First-principles data

1. Hf3NiGe3 (C2/m), (113) surface, no spin: r2SCAN surface energy σ 1.64 J m⁻²